Simulation summary

Task: estimate the ωB97X-D3(BJ) result for the gas-phase abstraction Ru(PhEt)(chd) + F → Ru(cyclo[C(CHCH3)CHCHCHCHCH])(chd) + HF (PhEt: ethylbenzene, chd: 1,3-cyclohexadiene).
Answer: ΔS‡ (298 K, 1 bar, doublet path, vs. separated reactants) -125.5 J/(mol K) and vibrational zero-point component of Δ‡H on the doublet PES referenced to the separated reactants -11.3 kJ/mol